Q: What does r2SCAN meta-GGA give for Rb2In2PoTe [P-1, No. 2]?
A: The energy of mixing ΔE_mix (reference states: RbInPo and RbInTe, both in space group Cmcm) is 1.652 meV atom⁻¹.